Simulation summary

[PBEsol] NiFe, (001) film, about 8 Å thick ({311} on the underlying cubic axes), with Mn for the outermost Fe: mean nearest-neighbour (NN) spacing = 2.411 angstrom, thickness between the outermost atoms = 7.281 angstrom, nearest-neighbour distance from a substitution site to the rest of the slab = 2.424 angstrom
[PBEsol] CuMgSe2(100) surface [Pmn2_1, no. 31], 8.0 Å thick film: mean nearest-neighbour (NN) spacing = 2.377 angstrom, slab thickness d between the centres of the outermost atoms = 6.723 angstrom, minimum nearest-neighbour distance = 2.285 angstrom